Within r2SCAN+rVV10 shifted to the HSE06 gap, IrCaNa2Cl8 (space group P2/m) is found to have a calculated onset energy in excess of the band gap Eg of 0.28 eV, a threshold energy for direct absorption of 10 per micrometer of 1.79 eV and a photovoltaic efficiency limit of a 0.5 μm film from direct optical transitions of 24.8 %.
Within r²SCAN, ZrIrPdAl (space group F-43m) is found to have a ħω_p of 4.73 eV, an RMS Fermi velocity of 5.30 ×10⁵ m/s and a resistivity–mean free path product (ρλ) of 12.0 ×10⁻¹⁶ Ω m².